Calculated properties

H-covered Si(001)-2×1, strained by −1.5% in its plane, reaction H* + H* → H2(g) (recombinative desorption) at neighbouring atoms of two dimers in one row (Si-H and Si-H), 2.29 nm² cell by rev-vdW-DF2//r2SCAN+rVV10 (remark: r2SCAN+rVV10 missed its lab check on barriers) → forward reaction barrier, Ea,fwd 2.09 eV, activation energy of the reverse reaction starting from the adsorbed products -0.09 eV, ΔE‡_overall, largest rise from any state to a subsequent one, desorption step included 2.26 eV
hydroxylated (0001) surface of α-Al2O3 with a bridging OH density of 15.3 nm⁻², reaction (O)2AlEt* + H2O → (O)2Al(OH)* + C2H6 (co-reactant's ligand exchange; following O-H* + AlEt3 → O-AlEt2* + C2H6 and then O-H* + O-AlEt2* → (O)2AlEt* + C2H6; the grafted Al is bonded to one Al, two O and one OH of the surface), 1.37 nm² cell by r2SCAN+rVV10 (remark: this method missed its lab check on barriers; a higher saddle may lie on the way; the saddle covers only a later part of the step) → activation barrier from the adsorbed state 0.68 eV, apparent activation energy (TS relative to the separated reactants) -0.01 eV, activation energy of the reverse reaction starting from the adsorbed products 1.31 eV
amorphous SiO2 with 4.1 OH/nm², reaction O-H* + (O)2GaMe* → (O)3Ga* + CH4 (later ligand exchange; following O-H* + GaMe3 → O-GaMe2* + CH4 and then O-H* + O-GaMe2* → (O)2GaMe* + CH4; the grafted Ga is bonded to two O of the surface), 1.45 nm² cell by rev-vdW-DF2//r2SCAN+rVV10 (remark: r2SCAN+rVV10 missed its lab check on barriers; may be largely strain; one patch of a glass that a learned potential made) → forward reaction barrier, Ea,fwd 2.26 eV, activation energy of the reverse reaction starting from the adsorbed products 1.08 eV
Si0.5Ge0.5(100)-(2×1), with one Cl on each dimer atom, etch step (*Si)GeCl3 + HCl(g) → *SiH + GeCl4(g) (HCl breaking the last Ge-Si back bond; once the site has reacted with 2 Cl2), at a site where one Ge atom starts bonded to Cl at 2.17, Cl at 2.17, Cl at 2.17, Si at 2.52 Å, 1.22 nm² cell by r2SCAN+rVV10 (remark: this method missed its lab check on barriers; a barrierless path may exist; a higher saddle may lie on the way; includes the strain of a crowded layer; one random arrangement of the alloy; the saddle covers only a later part of the step) → intrinsic activation energy (relative to the adsorbed reactant) 0.60 eV, energy of the transition state relative to the isolated reactants 0.40 eV, max_(i<j) (Ej − Ei) along the reaction path, including desorption 0.60 eV
(0001) surface of β-Si3N4 terminated by NH2 (6.0 nm⁻²) and NH (6.0 nm⁻²), etch step (*N)2(*NH)SiBr + HF(g) → (*N)2(*NH)SiF + HBr(g) (HF replacing Br), 1.50 nm² cell by RPBE//r2SCAN+rVV10 (remark: r2SCAN+rVV10 missed its lab check on barriers) → energy barrier from the adsorbed reactants to the transition state 1.33 eV, E(TS) − E(separated reactants) 0.87 eV, reverse barrier height measured from the adsorbed product state 1.65 eV
Ge(100)-(2×1):H,SH in which every dimer carries one SH and one H and every SH sits on the same side of the row, etch step (*Ge)2(*GeH)Ge(SH) + HF(g) + HF(g) → (*Ge)2(*GeH)GeF + HF(g) + H2S(g) (HF replacing SH, with a second HF as the proton's relay), at a site where one Ge atom starts bonded to S at 2.26, Ge at 2.45, Ge at 2.46, Ge at 2.50 Å, 1.28 nm² cell by HSE06-D3(BJ)//r2SCAN+rVV10 (remark: r2SCAN+rVV10 missed its lab check on barriers) → intrinsic activation energy (relative to the adsorbed reactant) 0.94 eV, energy of the transition state relative to the isolated reactants 0.14 eV, Ea,rev (from the adsorbed products) 0.57 eV, max_(i<j) (Ej − Ei) along the reaction path, including desorption 1.14 eV
bare Cu(111) surface, reaction nPrCOOH → C4H7O2* + H* (by O-H scission; nPrCOOH = butanoic acid), 0.88 nm² cell by RPBE//r2SCAN+rVV10 (remark: r2SCAN+rVV10 missed its lab check on barriers) → Ea from the adsorbed state 0.95 eV, apparent barrier (transition state vs. separated reactants) 1.21 eV
hydroxylated monoclinic HfO2(-111) with 2.3×10¹⁴ cm⁻² terminal and 2.3×10¹⁴ cm⁻² bridging OH groups, reaction O-H* + Ta(NMe2)5 → O-Ta(NMe2)4* + HNMe2 (first ligand exchange), 1.31 nm² cell by HSE06-D3(BJ)//r2SCAN+rVV10 (remark: r2SCAN+rVV10 missed its lab check on barriers; a barrierless path may exist) → activation barrier from the adsorbed state 0.09 eV, apparent activation energy (TS relative to the separated reactants) -1.62 eV, activation energy of the reverse reaction starting from the adsorbed products 0.55 eV, ΔE‡_overall, largest rise from any state to a subsequent one, desorption step included 0.81 eV
bare TiN(100), reaction [C2H2N3]* + MoO2Cl2 → Cl* + [C2H2N3]MoO2Cl* at a full inhibitor layer of 1,2,4-triazole (bound by triazole → C2H2N3* + ½ H2; 5.6 per nm²), 1.78 nm² cell by rev-vdW-DF2//r2SCAN+rVV10 (remark: not checked against measurements; from a constrained structure, not a true saddle; its electronic state is in doubt) → Ea from the adsorbed state 4.68 eV
hydrogen-covered germanium (001) 2×1 surface, reaction PH3(g) + H* → PH2* + H2(g) (exchange with a surface group; the two bonds swap partners) at a surface Sn atom next to Ge, 2.56 nm² cell by RPBE//r2SCAN+rVV10 (remark: not checked against measurements) → activation barrier from the adsorbed state 1.56 eV, apparent activation energy (TS relative to the separated reactants) 1.67 eV, activation energy of the reverse reaction starting from the adsorbed products 1.92 eV, ΔE‡_overall, largest rise from any state to a subsequent one, desorption step included 1.67 eV
bare Mo(110) surface, reaction SiMe2(nOct)(NMe2) → C12H28NSi* + H* (by C-H scission; SiMe2(nOct)(NMe2) = (dimethylamino)dimethyl(octyl)silane), 1.54 nm² cell by RPBE//r2SCAN+rVV10 (remark: r2SCAN+rVV10 missed its lab check on barriers; crowded by its periodic images) → Ea from the adsorbed state 0.65 eV, apparent barrier (transition state vs. separated reactants) 1.60 eV
AlN(10-10) with NH2 on every surface Al and H on every surface N, one per atom, reaction N-H* + N-AlEt2* → (N)2AlEt* + C2H6 (later ligand exchange; following N-H* + AlEt3 → N-AlEt2* + C2H6; the grafted Al is bonded to one N and one NH2 of the surface), 0.93 nm² cell by HSE06-D3(BJ)//r2SCAN+rVV10 (remark: r2SCAN+rVV10 missed its lab check on barriers; a higher saddle may lie on the way; a lower path may exist) → forward reaction barrier, Ea,fwd 1.44 eV, activation energy of the reverse reaction starting from the adsorbed products 0.88 eV
GaAs(110), with one OH on each top Ga and one H on each top As, etch step *Ga + *AsH2 + HCl(g) → *Ga-Cl + AsH3(g) (HCl turning AsH2 into AsH3; once the site has reacted with 1 HCl), 1.35 nm² cell by HSE06-D3(BJ)//r2SCAN+rVV10 (remark: not checked against measurements; a barrierless path may exist; a higher saddle may lie on the way; a lower path may exist; a surface atom is also pulled from its site; other bonds change too; the saddle covers only a later part of the step; the surface is metastable, as it has a lower form) → intrinsic activation energy (relative to the adsorbed reactant) 0.78 eV
hexagonal La2O3(0001) hydroxylated to 10.0 OH/nm², reaction O-Hf(C5H5)(NMe2)2* + H2O → O-Hf(C5H5)(NMe2)(OH)* + HNMe2 (co-reactant's ligand exchange; following O-H* + HfCp(NMe2)3 → O-Hf(C5H5)(NMe2)2* + HNMe2; the grafted Hf is bonded to one O and one OH of the surface), 1.20 nm² cell by r2SCAN+rVV10 (remark: this method missed its lab check on barriers; the barrier may be largely the molecule's release from another site) → activation barrier from the adsorbed state 0.22 eV, apparent activation energy (TS relative to the separated reactants) -0.62 eV, backward barrier from an intermediate 0.14 eV
bare Ru(0001), reaction phenol → OPh* + H* (by O-H scission), 1.01 nm² cell by optB88-vdW//r2SCAN+rVV10 (remark: r2SCAN+rVV10 missed its lab check on barriers) → Ea from the adsorbed state 0.39 eV, apparent barrier (transition state vs. separated reactants) -1.84 eV
bare Pt(111) surface, reaction AcOH → C2H3O2* + H* (by C-H scission; AcOH = acetic acid), 1.07 nm² cell by r2SCAN+rVV10 (remark: this method missed its lab check on barriers; its electronic state is in doubt) → Ea from the adsorbed state 1.03 eV, apparent barrier (transition state vs. separated reactants) 0.16 eV